Computed values

| Compound | Space group | Method | ΔE_f [eV per atom] |
|---|---|---|---|
| triclinic ZnGa2S4 | P1, triclinic | DFT-PBEsol | -0.74 |